amorphous In-Ga-Zn oxide (In:Ga:Zn = 3:1:1), In atom (bonded to 6 O; 3.97 Å from the defect) at an O vacancy holding one H (charge -1; as H on metal; the missing O was bonded to 3 In; nearest metals In at 1.8 Å, In at 2.0 Å, In at 2.5 Å, Zn at 2.6 Å and In at 3.6 Å) / HSE06 on r2SCAN geometries (remark: such values missed their lab check, which had only other elements; a learned potential made the glass; metals trap two of the electrons, and in HSE06 such forms are almost never as stable as charge +1) / C_Q (e²qQ/h) of ¹¹⁵In -185 MHz